Simulation summary

- Rh Σ19(331) GB (2× supercell) with co-segregated Si (interstitial site 2 and the small-volume substitutional site) and B (interstitial site 3 and the large-volume substitutional site): r2SCAN (VASP, on a learned potential's structure, coarse mesh) segregation energy per defect -0.48 eV, boundary energy 0.304 J/m²
- Cu Σ5(210) GB + C_i (site 2) + S_Cu (loose site): DFT-r2SCAN segregation energy per defect -0.38 eV, boundary energy 0.156 J/m², excess volume 2.06 Å, specific resistance 0.8646 fΩ m²
- a Σ17(410) grain boundary in Mo with C in hole 1: PET-MAD (a learned potential) segregation energy per defect -2.04 eV, excess volume 0.253 Å
- Σ3(110) twist grain boundary in W with S substituted at the loose site: PET-MAD (a learned potential) segregation energy per defect -1.38 eV, excess volume 0.692 Å
- Σ11(113) grain boundary in Cu with substitutional S at the loose site and a vacancy at the tight site in a 4-fold supercell: PET-MAD (a learned potential) segregation energy per defect -0.363 eV, boundary energy 0.518 J/m², excess volume 0.626 Å
- a Σ17(530) grain boundary in W with Cl in hole 1 and S in hole 3 and its tight atom taken out: PET-MAD (a learned potential) segregation energy per defect -3.22 eV, boundary energy -1.09 J/m², excess volume 1.56 Å
- (10-12) ruthenium grain boundary containing an interstitial carbon impurity in cavity 2: PET-MAD (a learned potential) segregation energy per defect -0.798 eV, boundary energy -0.00569 J/m², excess volume 0.332 Å
- Ru (10-13) GB with a vacancy at the compressed site: DFT-r2SCAN segregation energy per defect -0.881 eV, boundary energy 2.18 J/m², excess volume 0.533 Å, specific resistance 0.5673 fΩ m²
- Σ = 3 (112) boundary in molybdenum with the atom at its crowded site removed: PET-MAD (a learned potential) segregation energy per defect -2.64 eV, excess volume 0.0373 Å
- Σ = 13 (510) molybdenum grain boundary with S in place of the tightly packed Mo atom: PET-MAD (a learned potential) segregation energy per defect -1.84 eV, boundary energy 0.519 J/m², excess volume 0.638 Å
- Σ3 twist (110) grain boundary in Mo with O in hole 2 and its roomy atom taken out, in a 3-fold cell: PET-MAD (a learned potential) segregation energy per defect -0.9 eV, boundary energy 0.899 J/m², excess volume 0.299 Å
- Σ11(113) grain boundary in Cu with a vacancy at the tight site in a 2-fold supercell: LDA (VASP, on a learned potential's structure, mesh ang: 48) segregation energy per defect -0.0054 eV, boundary energy 1.40 J/m²
- Cu Σ13(134) GB with interstitial O at site 1: DFT-r2SCAN segregation energy per defect -0.956 eV, excess volume 0.486 Å, specific resistance 0.5466 fΩ m²
- Cu Σ5(310) GB + C_i (site 2) + Cu vacancy (loose site): PET-MAD (a learned potential) segregation energy per defect -0.0310 eV, boundary energy 1.84 J/m², excess volume 1.13 Å
- a Σ3(111) grain boundary in Cu with C in hole 1 and O for its roomy atom, in a 2-fold cell: PET-MAD (a learned potential) segregation energy per defect -0.628 eV, boundary energy -1.79 J/m², excess volume 1.42 Å
- Cl-doped W Σ5(310) grain boundary (interstitial site 1, 2× cell): PET-MAD (a learned potential) segregation energy per defect -1.87 eV, excess volume 0.620 Å